DFT results

Rb5Au3S4 (space group C2) was studied in Slack's formula on PBEsol's elastic constants, where its Slack-model lattice thermal conductivity κL at 300 K equals 0.2 W/(m·K).